| Formula | Space group | System | Functional | Remark | Result |
|---|---|---|---|---|---|
| Fe3Pt4Cu(104) | No. 123 | - | r2SCAN meta-GGA | - | ΔE_O* (r2SCAN) -0.29 eV; ΔE_N* (r2SCAN) 0.06 eV; r2SCAN-calculated ΔΔE_ads(N − O) 0.357 eV |
| FeGe | C2/m | (100) surface | r2SCAN meta-GGA | - | ΔE_O* (r2SCAN) 0.303 eV |
| LaNi2ZnAl4(103) | No. 71 | - | r2SCAN meta-GGA | - | ΔE_O* (r2SCAN) -1.602 eV |
| keithconnite (Pd20Te7) | - | - | r2SCAN meta-GGA | +1.80 eV on another face | ΔE_O* (r2SCAN) 1.59 eV |
| L12 Fe3Ga(111) | - | slab: large | r2SCAN meta-GGA | - | ΔE_O* (r2SCAN) -0.62 eV |
| TaFe2(0001) | No. 194 | - | r2SCAN meta-GGA | - | ΔE_O* (r2SCAN) -2.389 eV |
| Mn3Fe(110) | No. 47 | - | r2SCAN meta-GGA | - | ΔE_O* (r2SCAN) -1.43 eV; ΔE_C* (r2SCAN) 1.81 eV; r2SCAN-calculated ΔΔE_ads(C − O) 3.24 eV |
| CaAl4(001) | No. 139 | slab: large | r2SCAN meta-GGA | - | ΔE_O* (r2SCAN) -2.22 eV |
| Fe8Ir | R-3 | (10-10) surface, slab: large | r2SCAN meta-GGA | - | ΔE_O* (r2SCAN) -1.123 eV |
| NbSiSb(100) | No. 129 | slab: large | r2SCAN meta-GGA | - | ΔE_O* (r2SCAN) -1.041 eV |
| TaGa(010) | No. 63 | - | r2SCAN meta-GGA | - | ΔE_O* (r2SCAN) -0.891 eV |
| Fe5Al8 | I-43m | (110) surface | r2SCAN meta-GGA | - | ΔE_O* (r2SCAN) -1.895 eV |
| Mn3Co4Ga | Im-3m | (110) surface, slab: large | r2SCAN meta-GGA | - | ΔE_O* (r2SCAN) -1.108 eV |
| TiMn2Al5(114) | No. 139 | - | r2SCAN meta-GGA | - | ΔE_O* (r2SCAN) -1.957 eV |
| cubic palladium diselenide(100) | - | - | r2SCAN meta-GGA | - | ΔE_O* (r2SCAN) 2.062 eV; ΔE_ads(OOH) at the r²SCAN level 4.40 eV; E_ads(O) − E_ads(OOH) (r²SCAN) -2.34 eV |
| Ti6Ge5(010) | No. 72 | - | r2SCAN meta-GGA | - | ΔE_O* (r2SCAN) -2.833 eV |